Compound, Space group, Method, Magnetic moment per atom [μ_B/atom]
(N3S4)(HSO4), P1, r2SCAN+D4, 0.00